First-principles data

Within DFT (r2SCAN), the (011) surface of Li7Ti16N24 (Cmmm) is found to have a surface energy per unit area of 1.30 J/m².

Pr6Dy9H4O15F11 (Cm) was studied in DFT (r2SCAN), where its ρ equals 7.37 g cm⁻³ and its formation energy with respect to competing phases equals 33 meV per atom.

Within hybrid DFT (HSE06), titanium(IV) oxide (TiO2) (Pmmn) is found to have a net spin moment of 0.00 μB/atom.

Within DFT (r2SCAN), Rh2SSe7Ti3 (Cm) is found to have a ρ of 5.81 g cm⁻³, a formation energy with respect to competing phases of 16 meV per atom and a cohesive energy (E_coh) of 4.56 eV per atom.